Simulation summary

crystal  space group  method  result
BaZn2Bi2  I4/mmm  DFT (r2SCAN)  net moment 0.0 μB per atom
Lu₄Se₃S  R3̄m, #166  DFT (r2SCAN)  volume 21 Å³ per atom
PbAuRa₂  Fm3̄m, #225  DFT-PBEsol  energy of formation -0.4 eV per atom
CdNa₂GeS₄  I4̄, #82  r²SCAN+rVV10  net moment 0.0 μB per atom
GaCd₄Pd₃  I4/mcm, #140  PBEsol, Reuss's bound at 300 K  Reuss bulk modulus at 300 K by PBEsol 101.2 GPa
TaSeS  R3m, #160  DFT (r2SCAN)  volume 21 Å³ per atom
PdSn2  Fm-3m  DFT (r2SCAN)  share of sunlight that a flat surface absorbs 33 %; plasmonic quality −ε1/ε2 at 633 nm 0.17; reflectance at 633 nm 64 %; transmittance of daylight through a film 10 nm thick 16 %
LiPHF₅  P1, #1  G0W0@r²SCAN, before the exciton  theoretical band gap by G0W0, before the exciton 13.26 eV